* tetragonal PZT 50/50 (space group No. 99): DFT-PBE lattice constant a 5.673 Å, lattice constant c 4.433 Å, density 7.561 g/cm³, mean distance to the nearest neighbour 2.047 Å
* tetragonal TiVO4 (space group No. 113): DFT (LDA) density of states within about 0.4 eV of the Fermi level 0.432 states/eV per atom, spin polarisation near the Fermi level 63.94 %, largest spin moment on one atom 0.772 μB
* hexagonal CoCu (space group No. 187): EAM (force field) shear modulus (Hill average) 60.99 GPa, Young's modulus (Hill average) 159.9 GPa, elastic constant C11 236.3 GPa, elastic constant C12 120.5 GPa, elastic constant C13 71.94 GPa, elastic constant C33 267.9 GPa
* Co5Ga3Al2 (space group R-3m): DFT-r2SCAN density of states at the Fermi level 0.457 states/eV per atom
* tetragonal WCrO6 (space group No. 123): DFT-r2SCAN density of states within about 0.2 eV of the Fermi level 0.400 states/eV per atom
* rhombohedral In2TeSe (space group No. 160): PBE+D3(BJ) volume 31.9 Å³ per atom
* hexagonal Ga2TeSe (space group No. 187), uniaxial strain ∥ [11-20]: -2.4%: PBE+D3(BJ) hole mass (harmonic mean over directions) 0.132 m_e, energy relative to the unstrained cell 4.032 meV/atom, uniaxial stress, positive in tension -1.925 GPa
* orthorhombic Hf3Ti2NbN6 (space group No. 38), under uniaxial strain of +4.5% in the [100] direction, other dimensions fixed: DFT-PBEsol density of states within about 0.4 eV of the Fermi level 0.398 states/eV per atom, energy relative to the unstrained cell 36.19 meV/atom, uniaxial stress, positive in tension 22.67 GPa
* orthorhombic PtCu (space group No. 65), using the NiCu cell parameters: rev-vdW-DF2 density of states within about 0.2 eV of the Fermi level 0.329 states/eV per atom, mean Fermi velocity 9.116 10⁵ m/s
* LuInSi2O7 (space group C2): MACE-MPA-0 (machine-learned potential) bulk modulus 147 GPa
* rhombohedral Ga5P4As (space group No. 160), under +1.5% shear between [0001] and [1-100]: DFT-PBE energy relative to the unstrained cell 0.646 meV/atom, shear stress 0.644 GPa
* Rb3CoF6 (space group I4/mmm): DFT-PBEsol density 3.766 g/cm³, mean distance to the nearest neighbour 2.154 Å, lattice constant a 6.325 Å, lattice constant c 9.464 Å, mean distance from the Co site to its 6 nearest neighbours 1.932 Å